With HSE06@PBE, we obtain for MgZnSn2O6 [Pm] (+1.5% uniaxial strain along [010]) a calculated VBM–CBM gap of 2.10 eV.